Computed values

formula & symmetry & case & method & remark & result \\
\hline
wurtzite aluminium nitride & P6$_3$mc & phosphorus substituting for nitrogen, spin state with total moment 0 μB for defect charge +2 and 1 μB for defect charge +1, metastable form of the defect at charge +2 & r²SCAN & one charge would lose its carrier to a band; such values missed their lab check & relaxation energy in charge state +1, from the equilibrium geometry of charge state +2 3.18 eV \\
HfO2 & Pca21 & Si on Hf's site, net spin 1 μB at charge +1 and 0 μB at charge 0 & HSE06 & from an extrapolated curve; such values missed their lab check & relaxation energy in charge state +1, from the equilibrium geometry of charge state 0 1.50 eV; S (q = +1, from the q = 0 geometry) 47 \\
4H-carborundum & - & vacant carbon site complexed with fluorine substituting for carbon, C_k–C_k site pair, M(q = +1) = 0 μ_B, M(q = 0) = 1 μ_B, with the q = +1 state metastable & HSE06 & such values missed their lab check & relaxation energy in charge state +1, from the equilibrium geometry of charge state 0 0.61 eV; relaxation energy in charge state 0, from the equilibrium geometry of charge state +1 0.53 eV \\
c-elemental silicon & - & substitutional iridium impurity, total magnetic moment 0 μB for q = +1 and 1 μB for q = 0 & HSE06 & such values missed their lab check & relaxation energy in charge state +1, from the equilibrium geometry of charge state 0 0.15 eV; S (q = +1, from the q = 0 geometry) 9.4; ħΩ (charge +1, +1/0 configuration coordinate) 16 meV; relaxation energy in charge state 0, from the equilibrium geometry of charge state +1 0.15 eV; S (q = 0, from the q = +1 geometry) 9.5; ħΩ (charge 0, +1/0 configuration coordinate) 16 meV \\